Compound	Symmetry	Theory	Remark	Result
Cu2Cr3TaS8	No. 53	HSE	-	calculated minimum direct band gap 0.74 eV; calculated E_g^SOC 0.73 eV
Ca2SiS4	Ama2	HSE	-	calculated minimum direct band gap 4.28 eV; calculated E_g^SOC 4.19 eV
K2NiVSe4	No. 70	r2SCAN+rVV10	-	calculated minimum direct band gap 0.52 eV
Sr3MnBr8	No. 21	HSE	-	calculated minimum direct band gap 4.94 eV
C7H15NO3	P21	HSE	-	calculated minimum direct band gap 6.87 eV; calculated E_g^SOC 6.86 eV
CaGe3Se4	No. 6	HSE	-	calculated minimum direct band gap 0.92 eV; calculated E_g^SOC 0.89 eV
lutetium tungstate (Lu2W3O12)	No. 15	HSE	-	calculated minimum direct band gap 5.30 eV; calculated E_g^SOC 5.21 eV; calculated E_g^dir (with SOC) 5.28 eV
Cs3Tm(PO4)2	No. 164	HSE	4f levels left out	calculated minimum direct band gap 6.86 eV
KSn2VCl8	No. 2	r2SCAN+U+rVV10	-	calculated minimum direct band gap 1.37 eV; calculated E_g^SOC 1.31 eV
LiFeF6	P42nm	HSE	-	calculated minimum direct band gap 3.87 eV
Na4BeP2	No. 166	HSE	-	calculated minimum direct band gap 1.80 eV; calculated E_g^SOC 1.65 eV
NaYbMo2O8	No. 82	r²SCAN	-	calculated minimum direct band gap 0.77 eV; calculated E_g^SOC 0.77 eV
C9H7NaO7	No. 2	HSE	-	calculated minimum direct band gap 4.43 eV; calculated E_g^SOC 4.29 eV
K3PrTm2Te6	C2/m	HSE	4f levels left out	calculated minimum direct band gap 2.58 eV; calculated E_g^SOC 1.62 eV; calculated E_g^dir (with SOC) 2.45 eV
BaNb(BO3)2	No. 148	HSE	-	calculated minimum direct band gap 1.88 eV
Cu2CdTe3O8Cl2	No. 13	HSE	-	calculated minimum direct band gap 3.89 eV; calculated E_g^SOC 3.88 eV